Computed values

1. α-quartz GeO2 [P3121], vacancy of O next to interstitial H, charge -1, C2 symmetry, local vibrational mode: the highest of 4, mainly a stretch of O-H: r²SCAN (remark: the structure may be metastable in r2SCAN) harm. freq. 3681 1/cm, wavenumber ν̃ in the harmonic approximation for ²H on the defect's H site 2677 1/cm, harmonic vibrational frequency with ¹⁸O substituted for ¹⁶O at an O site 0.97 Å from the defect H atom 3669 1/cm
2. aqueous etch step in which water breaks the Si-H bond of Si(SiH3)F2-H (cluster model for silicon) with the aid of NH3, 3 further explicit waters, etchant at 1 mol/L, associative path: ωB97M-V/SMD//B3LYP-D4 (remark: this method missed its lab check) gas-phase electronic contribution to the activation free energy at 25 °C 41.9 kJ mol⁻¹, contribution of implicit solvation to the free energy of activation at 25 °C 39.7 kJ mol⁻¹, contribution of the zero-point energy change to the free energy of activation at 25 °C -18.6 kJ mol⁻¹, thermal correction to ΔH‡ at 25 °C (ZPE not included) -0.6 kJ mol⁻¹, entropic component of the activation free energy (−TΔS, 25 °C) 0.0 kJ mol⁻¹
3. amorphous indium-gallium oxide (2:1 In:Ga), Ga atom (bonded to 4 O; to 5 O without the defect; 3.24 Å from the defect) at two interstitial H from a split H2 (charge 0; as one H on metal and a hydroxyl; the metals nearest to either H are In at 1.7 Å, Ga at 2.5 Å, In at 2.7 Å, In at 2.8 Å and In at 3.0 Å): r²SCAN (remark: not checked against measurements; a learned potential made the glass; with the core hole its sign may differ) ΔEB(Ga 1s, initial state) with respect to the pristine-film Ga average 0.03 eV, initial-state Ga 1s core-level binding energy shift relative to the same atom in the defect-free structure 0.04 eV
4. indium arsenide [F-43m, cubic], in uniaxial strain normal to (100), lateral lattice held: r²SCAN true stress at 18% tensile strain 11.5 GPa, true stress at 21% tensile strain 12.7 GPa, true stress at 24% tensile strain 13.7 GPa, true stress at 27% tensile strain 14.4 GPa, true stress at 30% tensile strain 15.0 GPa, true stress at 33% tensile strain 15.3 GPa
5. the transition state of the gas-phase ligand exchange WOCl4 + In(CH3)3 → WO(CH3)Cl3 + In(CH3)2Cl, singlet path, step 1 of 2: ωB97X-D3(BJ) separation of the indium and chlorine atoms between which the reaction forms a bond 2.58 Å, MBO(In–Cl) for the bond formed during the reaction 0.35
6. substitutional Zr at a site 3.0 Å below the Ru(10-10) surface: r²SCAN+rVV10 on rescaled rev-vdW-DF2 geometries (remark: the same calculation in rev-vdW-DF2 missed its lab check on pure metals) substitution energy E_sub (Zr on the Ru site, elemental solid reference states) -0.72 eV, segregation energy ΔE_seg referenced to a like site 4.6 Å beneath the surface (negative values favour this site) -0.28 eV
7. atomic H on mixed-terminated (Al/Co) CoAl(110) precovered with 14.3 Al/nm², 0.91 nm² cell: r²SCAN+rVV10//rev-vdW-DF2 (remark: the same calculation in rev-vdW-DF2 missed its lab check on clean surfaces; the slab's lower magnetic state isn't used) formation energy relative to H2(g) -0.48 eV, E_ads − E_ads(clean surface), positive if weaker 0.37 eV
8. zinc blende GaN with Mg on 12.5% of the cation sites and Mo on 4.17% of the cation sites, stress-free, one quasi-random Ga40Mg6Mo2N48 cell: r²SCAN (remark: the same calculation in HSE06 missed its lab check) calculated band gap Eg (counting any defect levels) 0.84 eV
9. Si2CN4 [Aea2], Cd on C's site: DD-RSH-CAM ZPL of the conduction-band-to-defect transition (initial charge state +1) 4.70 eV, Franck-Condon shift dFC for capture of an electron by a center of charge +1 2.11 eV, PL peak position for radiative electron capture by the +1 charge state 2.59 eV, emission bandwidth at room temperature for electron capture by a center of charge +1 0.88 eV
10. F_i in a-Ga2O3, mean over sites: HISS + transition-state theory with r²SCAN prefactors (remark: a learned potential made the glass; not checked against measurements; a lower hop is often missed; one hop doesn't show how mobile it is) log10 of the lowest-barrier hop rate per second, charge -1, F moving to another site, at 100 °C -0.4, log10 of the lowest-barrier hop rate per second, charge -1, F moving to another site, at 250 °C 3.4, log10 of the lowest-barrier hop rate per second, charge -1, F moving to another site, at 400 °C 5.5
11. fluorine-terminated bixbyite-type Y2O3(111) with a F surface density of 3.1 nm⁻², reaction Y* + F* + SiH4(g) → YH* + SiH3F(g) at a top Y atom (originally bonded to 3 O and 3 F), 1.94 nm² cell: r²SCAN+rVV10 (remark: not checked against measurements) reaction energy of the ligand's uptake 1.32 eV
12. oxygen vacancy near the interface of silicon (001) with Si2N2O, 1.8 Å into the amorphous Si2N2O from interface 2, at a site bonded to 2 Si: TASK (remark: one site in one model; one charge is only metastable; the defect moves or rebonds away from this site; its rebonding leaves an atom further out short of a bond; the same calculation in HSE06 missed its lab check) +2/+1 trap level above the silicon valence band edge -1.25 eV
13. near-interface Ga vacancy in a pseudomorphic Al0.25Ga0.75N/GaN(0001) heterostructure, 1.6 Å into the Al0.25Ga0.75N from interface 1, the Ga face, (0001), of GaN against Al0.25Ga0.75N, at a site bonded to 4 N: r²SCAN (remark: one site in one model; one charge is only metastable; the defect moves or rebonds away from this site; a broken-symmetry spin state; the same calculation in HSE06 missed its lab check) thermodynamic charge-state transition energy (+2/+1) from the valence band top of GaN -0.10 eV
14. silicon, oxygen–platinum defect pair (O_i–Pt_Si), in its lowest form at each charge: HSE06 trace of the relaxation volume tensor for q = -1, EF at the VBM 10.2 Å³, relaxation volume (charge state -1, electron reservoir at the CBM) 13.0 Å³, (dE_f/dε_∥)_min over orientations, (001) biaxial strain, tension positive, q = -1, EF = E_VBM -127 meV/%, max. slope of formation energy vs. (001) biaxial tensile strain across orientational variants of the defect, q = -1, EF = VBM 18 meV/%, dE_f/dε for uniaxial stress ∥ [110] (ε > 0 in tension, q = -1, EF = E_VBM, min. over orientations) -139 meV/%, strain coefficient of the formation energy (tension positive) for uniaxial loading along [110] with free lateral relaxation, most positive over orientations, charge -1, Fermi level at EV 22 meV/%
15. Ge_Si in ScSi(010) (Sc-terminated, site depth 5.4 Å), axes c < a < b: RPBE on rescaled rev-vdW-DF2 geometries (remark: the same calculation in rev-vdW-DF2 missed its lab check on pure metals; run without spin, though it may be magnetic) substitution energy E_sub (Ge on the Si site, elemental solid reference states) 0.09 eV
16. P vacancy with added F near the interface of Al2O3 on In-terminated InP(001), 2.0 Å into the InP from interface 1, the upper cation-terminated (001) face of InP against Al2O3: r²SCAN (remark: one site in one model; includes a wider rearrangement of the stack; its depth differs with its charge; not checked against measurements) dissociation energy to interstitial F 9.1 Å inside the InP, Fermi level at the middle of the InP band gap 1.66 eV, Eb (positive = bound) vs. F_i at 9.1 Å depth in InP, EF = E_CBM of InP 1.52 eV
17. SiH2I2* → SiHI2* + H* on Br-precovered, Si-terminated Mo3Si(110) (7.4 Br/nm²), 1.35 nm² cell: r²SCAN+rVV10//rev-vdW-DF2 (remark: the same calculation in rev-vdW-DF2 missed its lab check on clean surfaces' barriers; the layer rearranges into a higher form than its reference, and a lower one may exist; only an estimate, as no saddle converged; it binds differently on the clean surface) transition-state energy relative to that on the clean surface, both referenced to the gas phase 2.31 eV
18. a-SiO2 with 2.1 OSiMe3 nm⁻² and 2.1 OH nm⁻², one impact of a neutral 25 eV Ar atom, incident along the normal, on a line that passes 1.65 Å from H 1.5 Å above the top and 0.92 Å from O 1.2 Å below the top, slab at 0 K, depths below the host's highest atom, negative above it: r²SCAN molecular dynamics (remark: the total energy wasn't well conserved; one trajectory, not a mean; a learned potential made the glass) potential energy gain after 1.2 fs -0.02 eV, potential energy gain after 7.1 fs 0.02 eV, potential energy gain after 13 fs 0.29 eV, potential energy gain after 19 fs 0.90 eV, potential energy gain after 25 fs 1.35 eV, potential energy gain after 31.1 fs 2.22 eV
19. Sc replacing one Ni atom at a depth of 3.8 Å in Ni-terminated δ-Ni2Si(100), axes b < a < c: rev-vdW-DF2 (remark: this method missed its lab check on pure metals; the clean slab may be magnetic; a whole plane shifted sideways, so it may depend on the slab's size) substitution energy of Sc for Ni relative to solid Sc and ferromagnetic bulk Ni 0.68 eV
20. bare α-Al2O3(1-102), ordered monolayer of the alcohol C12H26O (R-OH → RO* + H*, R = dodecyl, H* on a surface anion), 4.11 molecules per nm², 1 per cell: rev-vdW-DF2 (remark: this kind of calculation missed its lab check; such changes were mostly too negative) coating-induced vacuum level shift without band bending -0.51 eV
21. amorphous InGaZnO4 (cooled at 270 K/ps), Ga atom (bonded to 4 O; to 5 O without the defect; 3.56 Å from the defect) at interstitial H (charge +1; as a hydroxyl; nearest metals Ga at 2.4 Å, Zn at 2.5 Å, Ga at 3.2 Å, Ga at 3.3 Å and In at 3.4 Å): HSE06 on r²SCAN geometries (remark: such values missed their lab check; a learned potential made the glass) ⁷¹Ga quadrupolar coupling constant C_Q 21.9 MHz
22. interstitially incorporated Pd in amorphous W36Si14N50, relaxed from the largest voids, mean over sites: RPBE on r²SCAN geometries (remark: the same calculation in r2SCAN missed its lab check; a learned potential made the glass; single hops understate the barrier to diffusion) smallest single-jump activation barrier 0.90 eV
23. gallium phosphide, hydrogen–vacancy defect pair (H_i–V_Ga), charge 0, spin 1, about C3v symmetry, nucleus: Ga with 4 P at 2.36 to 2.38 Å, 2.36 Å from the atom with the most spin, mean of 6 alike: PBEsol on HSE06 geometries (remark: rough, as it's sensitive to the k-mesh; the isotropic part lacks core polarization) A_iso(⁶⁹Ga) -4.56 MHz, anisotropic part (A∥ − a_iso)/2 of the ⁶⁹Ga hyperfine interaction 2.84 MHz
24. amorphous In-Ga-Zn oxide (In:Ga:Zn = 5:1:3), H atom (neighbours In at 1.77 Å (which has 4 O), In at 2.00 Å (5 O); nearest O at 2.24 and 2.40 Å) at interstitial H (charge -1; as H on metal; nearest metals In at 1.8 Å, In at 2.0 Å, Zn at 2.5 Å, Zn at 2.7 Å and In at 2.9 Å): r²SCAN (remark: such values missed their lab check, which had only other elements; a learned potential made the glass; usually not the lowest form at this charge) quadrupolar coupling C_Q(²H) 0.056 MHz, EFG tensor asymmetry 0.31